We ran DFT-PBEsol on an AgNiPt₂(11-20) slab in R-3m (film 4.1 angstroms in thickness) and found that its electronic density of states near the Fermi level (within about 0.2 eV) is 1.218 states/eV per atom, its DOS spin polarization near E_F is -64.04 % and its highest spin moment of any atom is 0.943 μB.
When a silicon atom occupying a carbon lattice site (SiC) (6-fold site) in CrUC₂ in Pnma (on 1 of 16 sublattice sites) is calculated with DFT-r2SCAN, the ΔE_sub is 2.34 eV.
When Rh2NiZn3 in P-3m1 is calculated with MACE-MPA-0 (machine-learned potential) (remark: without LO-TO splitting), the top zone-centre optical mode is 220 cm⁻¹.
We ran DD-RSH-CAM on ZnCaTeO₅ in C2/c and found that its calculated widest band gap in the vicinity of the Fermi level is 5.628 eV and its calculated gap between the highest occupied and lowest unoccupied levels is 5.628 eV.
When a neutral oxygen vacancy (VO) (site 1 of 8) in W₄Zn₃MgO₁₆ in P2 (cell size N_atoms = 24) is calculated with DFT-r2SCAN (remark: doubtful), the highest spin moment of any atom is 0.603 μB.
When a selenium atom occupying a tellurium lattice site (SeTe) (site 2 of 4) in Hg₂CdTe₃ in Pmm2 (on 1 of 12 sublattice sites) is calculated with SCAN+rVV10, the ΔE_sub is -0.01 eV.
We ran DFT-r2SCAN on a neutral arsenic vacancy (VAs) in ZrHfSbAs in P-6m2 (32-atom cell, μ_i = μ_i(pure element)) and found that its formation energy E_f is 4.66 eV.
When a cobalt atom occupying a palladium lattice site (CoPd) in Cu3Au-type Cu₃Pd (on 1 of 8 sublattice sites) is calculated with DFT-PBEsol, the a-axis length is 3.642 Å, the doped-site bond distance d_avg, averaged over the 12 nearest neighbours is 2.532 Å and the relative variation of the volume per atom is -0.981 %.
When the (110) surface plane of RuO₂ (ruthenium(IV) oxide) in C2/m (film 9.0 angstroms in thickness) is calculated with vdW-DF-C09, the calculated band gap is 0.00 eV. Experiment gives bulk RuO2 (rutile, P42/mnm) a band gap of 0 eV (metallic, no gap).
When PdTaTiHf in P4mm is calculated with HISS, the electronic density of states near the Fermi level (within about 0.2 eV) is 0.649 states/eV per atom and the mean magnitude of the group velocity on the Fermi surface is 5.394 10⁵ m/s.
We ran DFT-r2SCAN on a carbon atom occupying a nitrogen lattice site (C_N) (next to 3 Nb and 3 Ta) in VNbTaN₃ in P3m1 (16.7% C doping) (remark: doubtful: two programs disagree under PBEsol) and found that its n(589 nm) is 4.432, its imaginary part of the refractive index at 589 nm is 1.878 and its imaginary part of the refractive index at 193 nm is 2.392.
We ran DFT-PBEsol on an Al₂NbHf₃(10-10) slab in P-3m1 (film 8.3 angstroms in thickness) and found that its E_vac − E_F is 3.89 eV.
When Sr2CoReO6 in P21/c is calculated with AM05 (remark: not the ground state), the highest spin moment of any atom is 2.245 μB.
We ran rVV10 on ordered InSe₀.₇₅S₀.₂₅ in Pm and found that its ΔE_f is -0.51 eV per atom.
When a CuBaSeF(100) slab in P4/nmm (film 8.3 angstroms in thickness) is calculated with DFT-HSE06, the calculated band gap is 2.55 eV. In experiments on CuBaSeF (P4/nmm), the band gap is 3.0 eV (298 K, bulk sample, undoped).
We ran HISS on ZnSc₆Te₂ in P-62m and found that its electronic density of states near the Fermi level (within about 0.2 eV) is 0.679 states/eV per atom.
We ran DFT-HSE06 on Pd4Cd4Bi in C2/m and found that its calculated band gap is 0.00 eV.
We ran HSE06+BSE on a 2D slab of InSbSe in Cm (1L nanosheet) and found that its lowest direct exciton binding energy is 0.623 eV and its photon energy of the first optically allowed exciton resonance is 1.813 eV.
When Zn₆AuMn in P4/mmm is calculated with DFT-HSE06, the ΔE_f is -0.09 eV per atom.
We ran SCAN on Pb₈ScZr₇ in Cm and found that its electronic density of states near the Fermi level (within about 0.4 eV) is 0.425 states/eV per atom.
We ran r2SCAN+SOC on a strontium atom occupying a calcium lattice site (SrCa) in NiMgCaGe₂ in I-4m2 (on 1 of 5 sublattice sites) and found that its electronic density of states near the Fermi level (within about 0.4 eV) is 0.479 states/eV per atom.
When Pt₉TiHf₂ in P4/mmm is calculated with DFT-r2SCAN, the a-axis length is 3.980 Å and the unit-cell parameter c is 11.93 Å.
When Ni₃PtFe₃ in I4mm is calculated with DFT-r2SCAN, the V/N is 12.0 Å³ per atom.
When the (010) surface of BaAgF5 in P-1 (13.5 Å film) is calculated with AM05 (remark: doubtful: it includes the strain energy of another functional's geometry), the specific surface energy is 0.38 J/m^2.